Relaxed structures from a DFT study of Ni on Si's site at the perfect 60° dislocation in Si (Fd-3m)

They can include metastable forms and reference structures, such as a clean host or a free molecule. Learned potentials proposed many of the starting structures, and made any amorphous part.

The defect in the dipole's cell (NiSi575, charge -2), relaxed in r2SCAN:
576
Lattice="18.2425 -18.9558 -1.0481 21.6862 18.9558 0.6063 0 0 15.3992" pbc="T T T"
Si 17.624 -2.762 -0.059
Si 23.806 -0.423 -0.15
Si 25.938 0.412 -0.132
Si 19.829 -16.2 -0.004
Si 15.445 -15.44 0.028
Si 22.108 -15.389 0.013
Si 20.046 -6.725 0.049
Si 15.473 -3.599 0.004
Si 22.103 -3.567 -0.026
Si 24.311 -2.75 0.001
Si 15.636 -13.091 0.115
Si 22.282 -13.025 0.064
Si 17.845 -12.256 0.076
Si 24.552 -12.259 0.109
Si 17.89 -9.896 0.097
Si 24.6 -9.867 0.108
Si 20.101 -9.086 0.077
Si 13.493 -6.837 0.138
Si 26.848 -6.642 0.128
Si 15.636 -5.953 0.081
Si 22.258 -5.929 0.052
Si 11.283 -3.178 0.139
Si 13.536 -9.157 0.164
Si 26.853 -9.067 0.17
Si 29.096 -5.752 0.195
Si 29.103 -3.296 0.158
Si 11.335 -9.89 0.329
Si 31.533 -2.624 0.348
Si 10.878 -0.928 0.325
Si 32.209 -0.308 0.43
Si 9.116 -6.145 0.47
Si 38.789 -0.435 0.501
Si 34.488 0.396 0.499
Si 6.9 -6.788 0.589
Si 9.126 -3.856 0.58
Si 4.961 -2.733 0.748
Si 34.886 2.739 0.666
Si 30.753 3.83 0.875
Si 33.02 6.758 0.865
Si 5.412 -0.399 0.961
Si 7.688 0.321 1.031
Si 1.128 0.419 0.963
Si 30.802 6.118 0.984
Si 8.396 2.627 1.131
Si 28.596 9.858 1.118
Si 29.057 0.861 1.343
Si 10.841 3.293 1.343
Si 10.844 5.746 1.298
Si 26.485 6.724 1.262
Si 13.086 9.058 1.319
Si 26.418 9.068 1.264
Si 24.287 13.069 1.338
Si 28.623 3.111 1.425
Si 17.683 5.907 1.438
Si 24.314 5.922 1.395
Si 13.095 6.633 1.364
Si 19.896 6.704 1.435
Si 19.836 9.066 1.401
Si 15.34 9.857 1.376
Si 22.046 9.874 1.373
Si 15.382 12.25 1.371
Si 22.082 12.233 1.39
Si 17.651 13.013 1.41
Si 24.43 15.423 1.41
Si 15.631 2.724 1.501
Si 17.843 3.543 1.522
Si 24.479 3.575 1.507
Si 17.816 15.378 1.456
Si 20.093 16.184 1.468
Si 22.326 2.741 1.558
Si 13.971 -0.458 1.674
Si 20.533 -0.416 1.743
Si 16.112 0.386 1.668
Si 27.157 -0.323 1.826
Si 22.708 0.398 1.761
Si 16.508 -16.244 1.934
Si 18.749 -15.399 1.924
Si 18.753 -3.569 1.883
Si 14.369 -2.809 1.923
Si 20.939 -2.763 1.877
Si 18.937 -13.041 1.989
Si 21.173 -12.233 1.989
Si 21.222 -9.868 2.002
Si 16.797 -9.101 2.029
Si 23.459 -9.078 2.023
Si 16.735 -6.747 2.007
Si 23.419 -6.701 1.989
Si 18.92 -5.929 1.966
Si 25.653 -5.889 2.031
Si 12.354 -3.904 2.042
Si 25.54 -3.508 1.959
Si 27.781 -2.627 2.027
Si 14.585 -12.269 2.053
Si 14.613 -9.931 2.084
Si 27.976 -9.918 2.114
Si 30.228 -6.621 2.142
Si 12.429 -6.187 2.115
Si 32.513 -5.882 2.243
Si 10.235 -9.161 2.293
Si 32.636 -3.496 2.278
Si 34.974 -2.766 2.34
Si 31.219 0.682 2.312
Si 10.222 -6.86 2.357
Si 35.497 -0.437 2.42
Si 37.76 0.375 2.442
Si 5.852 -5.957 2.537
Si 8.106 -2.945 2.541
Si 5.915 -3.626 2.638
Si 33.965 3.605 2.648
Si 31.761 2.931 2.724
Si 10.832 -0.892 2.772
Si 34.065 5.937 2.757
Si 2.173 -0.394 2.889
Si 4.453 0.422 2.929
Si 8.551 -0.66 2.951
Si 4.952 2.753 2.986
Si 29.717 6.832 2.96
Si 29.695 9.135 3.022
Si 7.294 3.477 3.056
Si 7.424 5.865 3.091
Si 27.551 6.051 3.231
Si 9.71 6.604 3.199
Si 11.962 9.903 3.225
Si 25.322 9.904 3.188
Si 25.338 12.242 3.235
Si 12.153 2.627 3.325
Si 14.289 5.874 3.311
Si 23.205 6.724 3.318
Si 16.48 9.064 3.311
Si 23.14 9.077 3.289
Si 18.718 9.852 3.326
Si 18.761 12.219 3.332
Si 20.997 13.025 3.326
Si 14.405 3.492 3.393
Si 27.632 3.736 3.416
Si 21.019 5.912 3.366
Si 16.525 6.685 3.351
Si 21.166 15.384 3.382
Si 23.402 16.227 3.362
Si 12.682 0.305 3.5
Si 19.004 2.747 3.474
Si 25.556 2.791 3.463
Si 21.189 3.555 3.463
Si 17.219 -0.423 3.639
Si 19.383 0.399 3.639
Si 23.911 -0.396 3.714
Si 26.072 0.478 3.738
Si 19.82 -16.197 3.843
Si 15.483 -3.601 3.85
Si 22.107 -3.556 3.824
Si 17.631 -2.767 3.798
Si 15.486 -15.442 3.884
Si 22.098 -15.383 3.861
Si 22.278 -13.022 3.914
Si 17.852 -12.254 3.925
Si 17.894 -9.893 3.947
Si 20.104 -9.083 3.926
Si 20.049 -6.719 3.897
Si 15.638 -5.957 3.937
Si 22.262 -5.922 3.901
Si 11.209 -2.994 3.852
Si 24.322 -2.743 3.853
Si 15.644 -13.086 3.958
Si 24.548 -12.258 3.956
Si 24.596 -9.869 3.957
Si 13.547 -9.184 4.043
Si 26.85 -9.074 4.02
Si 13.509 -6.872 4.042
Si 26.841 -6.651 3.978
Si 29.091 -5.767 4.042
Si 29.085 -3.32 4
Si 11.34 -9.906 4.183
Si 31.51 -2.654 4.194
Si 32.102 -0.328 4.237
Si 9.128 -6.088 4.309
Si 34.431 0.394 4.33
Si 6.911 -6.743 4.433
Si 9.12 -3.788 4.406
Si 38.799 -0.439 4.356
Si 34.947 2.721 4.536
Si 4.985 -2.734 4.61
Si 30.813 3.782 4.731
Si 33.026 6.74 4.718
Si 1.114 0.424 4.807
Si 30.811 6.082 4.839
Si 5.509 -0.41 4.851
Si 7.856 0.299 4.967
Si 8.426 2.633 4.99
Si 28.597 9.903 4.968
Si 26.425 6.873 5.114
Si 26.391 9.18 5.116
Si 10.853 3.301 5.2
Si 10.848 5.75 5.152
Si 24.303 5.945 5.247
Si 13.099 6.635 5.215
Si 13.088 9.058 5.17
Si 15.341 9.855 5.227
Si 22.05 9.874 5.225
Si 15.385 12.246 5.224
Si 22.085 12.235 5.242
Si 24.295 13.058 5.188
Si 28.739 2.981 5.326
Si 17.683 5.906 5.292
Si 19.899 6.702 5.29
Si 19.838 9.066 5.253
Si 17.653 13.009 5.26
Si 17.82 15.372 5.306
Si 24.446 15.418 5.267
Si 20.092 16.181 5.317
Si 15.627 2.727 5.355
Si 22.309 2.754 5.411
Si 17.85 3.54 5.386
Si 24.452 3.591 5.37
Si 13.84 -0.498 5.499
Si 16.01 0.378 5.507
Si 20.55 -0.413 5.576
Si 22.711 0.411 5.58
Si 18.76 -3.569 5.737
Si 20.943 -2.76 5.728
Si 27.249 -0.322 5.715
Si 16.52 -16.245 5.801
Si 18.758 -15.402 5.786
Si 18.937 -13.043 5.843
Si 21.173 -12.234 5.843
Si 23.419 -6.701 5.841
Si 18.93 -5.928 5.818
Si 12.284 -3.732 5.807
Si 25.544 -3.507 5.81
Si 14.373 -2.808 5.762
Si 14.61 -12.28 5.909
Si 14.636 -9.952 5.944
Si 21.222 -9.868 5.854
Si 16.807 -9.096 5.88
Si 23.459 -9.079 5.874
Si 16.747 -6.741 5.858
Si 12.384 -6.057 5.931
Si 25.653 -5.889 5.883
Si 27.791 -2.641 5.877
Si 27.976 -9.916 5.965
Si 30.228 -6.62 5.993
Si 10.244 -9.137 6.13
Si 32.514 -5.882 6.093
Si 32.639 -3.495 6.127
Si 10.216 -6.833 6.195
Si 34.977 -2.768 6.187
Si 31.382 0.645 6.229
Si 35.481 -0.437 6.251
Si 37.754 0.376 6.284
Si 5.866 -5.937 6.393
Si 8.167 -2.938 6.415
Si 29.102 0.884 6.41
Si 5.957 -3.606 6.503
Si 34.031 3.616 6.507
Si 31.846 2.933 6.579
Si 34.089 5.945 6.61
Si 2.149 -0.394 6.721
Si 4.41 0.431 6.74
Si 4.946 2.757 6.828
Si 29.721 6.861 6.788
Si 8.752 -0.713 6.91
Si 7.291 3.49 6.896
Si 7.421 5.873 6.937
Si 29.703 9.162 6.857
Si 27.515 6.189 7.03
Si 9.708 6.609 7.048
Si 27.592 3.909 7.111
Si 23.144 9.086 7.147
Si 11.962 9.904 7.076
Si 25.321 9.929 7.074
Si 25.347 12.264 7.105
Si 12.152 2.597 7.183
Si 14.398 3.484 7.245
Si 14.286 5.869 7.164
Si 21.028 5.915 7.225
Si 16.522 6.683 7.202
Si 23.212 6.731 7.18
Si 16.478 9.063 7.162
Si 18.716 9.852 7.177
Si 18.758 12.218 7.185
Si 20.994 13.023 7.176
Si 21.158 15.382 7.232
Si 23.39 16.224 7.204
Si 19.031 2.752 7.34
Si 25.588 2.803 7.291
Si 21.227 3.558 7.343
Si 12.746 0.281 7.427
Si 17.225 -0.413 7.457
Si 23.834 -0.395 7.542
Si 19.405 0.403 7.474
Si 25.974 0.45 7.545
Si 17.628 -2.756 7.643
Si 19.828 -16.202 7.702
Si 22.106 -15.391 7.716
Si 15.476 -3.592 7.705
Si 22.111 -3.554 7.675
Si 24.321 -2.733 7.699
Si 15.493 -15.443 7.756
Si 15.65 -13.091 7.821
Si 22.281 -13.026 7.767
Si 17.854 -12.252 7.779
Si 24.551 -12.261 7.81
Si 17.895 -9.892 7.8
Si 24.599 -9.869 7.809
Si 20.105 -9.081 7.779
Si 13.5 -6.828 7.837
Si 20.051 -6.718 7.751
Si 26.846 -6.646 7.829
Si 15.642 -5.946 7.782
Si 22.263 -5.919 7.753
Si 11.286 -3.169 7.838
Si 13.548 -9.147 7.862
Si 26.852 -9.07 7.871
Si 29.096 -5.758 7.894
Si 29.102 -3.305 7.853
Si 11.348 -9.873 8.024
Si 31.538 -2.64 8.049
Si 10.878 -0.921 8.026
Si 9.121 -6.13 8.171
Si 38.787 -0.435 8.215
Si 32.236 -0.334 8.15
Si 34.51 0.386 8.212
Si 6.901 -6.759 8.287
Si 9.129 -3.844 8.28
Si 4.96 -2.733 8.448
Si 34.956 2.721 8.412
Si 30.836 3.851 8.52
Si 33.041 6.775 8.554
Si 5.41 -0.399 8.662
Si 7.686 0.32 8.731
Si 1.127 0.416 8.669
Si 30.826 6.139 8.67
Si 8.393 2.626 8.829
Si 28.595 9.894 8.815
Si 29.054 0.944 8.851
Si 28.681 3.203 8.995
Si 10.838 3.294 9.042
Si 10.843 5.746 8.998
Si 26.45 6.844 9.003
Si 13.086 9.058 9.021
Si 26.4 9.157 8.991
Si 24.287 13.07 9.047
Si 17.685 5.91 9.141
Si 24.322 5.941 9.105
Si 13.094 6.634 9.065
Si 19.897 6.706 9.14
Si 19.836 9.069 9.104
Si 15.34 9.856 9.079
Si 22.047 9.877 9.078
Si 15.383 12.249 9.077
Si 22.082 12.236 9.093
Si 17.652 13.013 9.113
Si 24.429 15.423 9.113
Si 15.632 2.727 9.204
Si 17.844 3.546 9.23
Si 17.817 15.378 9.163
Si 20.093 16.184 9.172
Si 22.399 2.764 9.291
Si 24.576 3.599 9.258
Si 13.972 -0.453 9.375
Si 20.559 -0.401 9.445
Si 16.113 0.39 9.371
Si 27.211 -0.277 9.488
Si 22.742 0.416 9.464
Si 18.76 -15.399 9.64
Si 18.762 -3.56 9.584
Si 14.372 -2.803 9.624
Si 20.95 -2.75 9.579
Si 16.525 -16.247 9.665
Si 18.941 -13.04 9.695
Si 21.176 -12.229 9.692
Si 21.227 -9.863 9.704
Si 16.799 -9.096 9.73
Si 23.464 -9.07 9.724
Si 16.739 -6.742 9.708
Si 23.427 -6.69 9.689
Si 18.925 -5.921 9.668
Si 25.661 -5.872 9.73
Si 12.357 -3.895 9.742
Si 25.557 -3.485 9.655
Si 27.798 -2.596 9.715
Si 14.589 -12.266 9.752
Si 14.615 -9.928 9.785
Si 27.976 -9.918 9.815
Si 30.227 -6.618 9.845
Si 12.437 -6.176 9.814
Si 32.511 -5.881 9.949
Si 10.25 -9.138 9.986
Si 32.632 -3.494 9.988
Si 34.97 -2.766 10.047
Si 31.173 0.72 9.957
Si 10.231 -6.841 10.056
Si 35.482 -0.437 10.149
Si 5.851 -5.951 10.243
Si 8.106 -2.943 10.243
Si 37.751 0.375 10.158
Si 5.914 -3.622 10.341
Si 31.74 2.953 10.411
Si 33.957 3.612 10.351
Si 34.067 5.939 10.449
Si 10.831 -0.891 10.473
Si 2.175 -0.395 10.594
Si 4.455 0.421 10.632
Si 29.739 6.896 10.632
Si 8.55 -0.658 10.652
Si 4.953 2.752 10.689
Si 29.709 9.185 10.71
Si 7.295 3.476 10.757
Si 7.424 5.865 10.792
Si 27.584 6.106 10.896
Si 9.71 6.604 10.899
Si 11.961 9.905 10.927
Si 25.317 9.923 10.929
Si 12.148 2.626 11.024
Si 14.287 5.874 11.011
Si 23.209 6.725 11.029
Si 16.479 9.065 11.013
Si 23.14 9.08 10.996
Si 18.716 9.852 11.028
Si 18.761 12.219 11.035
Si 25.335 12.256 10.957
Si 20.997 13.025 11.029
Si 14.399 3.492 11.091
Si 27.935 3.825 11.098
Si 21.024 5.914 11.071
Si 16.523 6.686 11.051
Si 21.166 15.384 11.086
Si 23.403 16.226 11.067
Si 12.681 0.305 11.201
Si 19.018 2.748 11.174
Si 25.79 2.858 11.217
Si 21.208 3.556 11.167
Si 17.225 -0.423 11.337
Si 19.391 0.4 11.336
Si 23.97 -0.357 11.409
Si 26.149 0.526 11.431
Si 15.482 -3.605 11.55
Si 22.128 -3.534 11.524
Si 17.631 -2.768 11.498
Si 19.831 -16.197 11.552
Si 15.457 -15.44 11.594
Si 22.106 -15.381 11.565
Si 22.282 -13.02 11.615
Si 17.848 -12.252 11.627
Si 17.895 -9.89 11.648
Si 20.107 -9.076 11.626
Si 20.058 -6.709 11.596
Si 15.633 -5.962 11.637
Si 22.273 -5.905 11.6
Si 11.207 -2.994 11.553
Si 24.348 -2.711 11.552
Si 15.637 -13.085 11.66
Si 24.551 -12.255 11.657
Si 24.6 -9.864 11.657
Si 13.531 -9.197 11.741
Si 26.852 -9.067 11.72
Si 13.502 -6.882 11.741
Si 26.844 -6.642 11.678
Si 29.089 -5.754 11.742
Si 29.087 -3.3 11.697
Si 11.319 -9.926 11.876
Si 31.495 -2.628 11.893
Si 31.997 -0.277 11.934
Si 9.128 -6.09 12.011
Si 34.365 0.41 12.036
Si 6.911 -6.746 12.137
Si 9.119 -3.79 12.107
Si 38.8 -0.442 12.061
Si 4.986 -2.736 12.315
Si 34.901 2.734 12.253
Si 30.529 3.756 12.295
Si 32.999 6.712 12.404
Si 1.115 0.426 12.511
Si 30.773 6.053 12.503
Si 5.513 -0.411 12.553
Si 7.858 0.299 12.67
Si 8.428 2.632 12.691
Si 28.601 9.9 12.67
Si 26.468 6.816 12.832
Si 26.41 9.138 12.829
Si 10.852 3.3 12.901
Si 10.848 5.75 12.852
Si 24.324 5.937 12.948
Si 13.097 6.635 12.915
Si 13.087 9.059 12.871
Si 15.339 9.855 12.929
Si 22.047 9.874 12.927
Si 15.383 12.245 12.926
Si 22.084 12.235 12.944
Si 24.293 13.063 12.904
Si 15.62 2.724 13.049
Ni 28.646 2.775 12.955
Si 17.681 5.904 12.99
Si 19.895 6.701 12.99
Si 19.836 9.065 12.954
Si 17.651 13.007 12.962
Si 17.818 15.37 13.01
Si 24.446 15.421 12.975
Si 20.09 16.18 13.019
Si 22.357 2.756 13.096
Si 17.841 3.537 13.075
Si 24.519 3.585 13.062
Si 13.838 -0.503 13.196
Si 16.008 0.374 13.203
Si 20.563 -0.41 13.269
Si 22.73 0.41 13.272
Si 18.762 -3.569 13.435
Si 20.947 -2.758 13.426
Si 27.273 -0.244 13.445
Si 16.511 -16.242 13.497
Si 18.753 -15.399 13.483
Si 18.937 -13.04 13.542
Si 21.174 -12.229 13.541
Si 23.429 -6.686 13.539
Si 18.929 -5.928 13.517
Si 12.279 -3.741 13.506
Si 25.567 -3.471 13.511
Si 14.368 -2.814 13.461
Si 14.591 -12.282 13.606
Si 14.625 -9.955 13.643
Si 21.226 -9.861 13.552
Si 16.799 -9.098 13.578
Si 23.465 -9.069 13.572
Si 16.745 -6.743 13.557
Si 12.377 -6.069 13.631
Si 25.666 -5.864 13.582
Si 27.822 -2.584 13.583
Si 27.977 -9.913 13.664
Si 30.226 -6.613 13.692
Si 10.232 -9.16 13.83
Si 32.51 -5.871 13.791
Si 32.63 -3.48 13.822
Si 10.21 -6.853 13.894
Si 34.97 -2.761 13.884
Si 35.455 -0.428 13.938
Si 31.282 0.713 13.944
Si 37.739 0.379 13.977
Si 5.868 -5.947 14.099
Si 8.166 -2.942 14.117
Si 5.958 -3.614 14.206
Si 31.63 3.006 14.22
Si 33.885 3.637 14.175
Si 34.062 5.951 14.307
Si 2.154 -0.392 14.42
Si 4.414 0.433 14.44
Si 29.017 1.029 14.352
Si 4.954 2.757 14.529
Si 29.716 6.819 14.477
Si 8.752 -0.717 14.611
Si 7.296 3.491 14.597
Si 7.424 5.875 14.636
Si 29.693 9.126 14.554
Si 27.575 5.965 14.688
Si 9.71 6.611 14.748
Si 27.71 3.615 14.771
Si 23.146 9.079 14.843
Si 11.962 9.909 14.775
Si 25.333 9.902 14.775
Si 25.353 12.244 14.807
Si 12.151 2.594 14.882
Si 14.396 3.481 14.942
Si 14.284 5.866 14.862
Si 21.028 5.91 14.918
Si 16.519 6.681 14.9
Si 23.214 6.725 14.872
Si 16.477 9.06 14.861
Si 18.713 9.849 14.876
Si 18.757 12.215 14.884
Si 20.992 13.021 14.876
Si 21.158 15.38 14.931
Si 23.388 16.229 14.906
Si 19.019 2.747 15.019
Si 25.587 2.757 15.003
Si 21.211 3.551 15.008
Si 12.745 0.277 15.126
Si 17.222 -0.419 15.151
Si 19.401 0.398 15.164
